With GGA-PBEsol, we obtain for the Ruddlesden–Popper (RP) compound Sr2TiO4 (stress-free) (remark: not checked against measurements) an energy relative to 1 perovskite SrTiO3 + 1 rock-salt SrO of -196.2 meV per formula unit.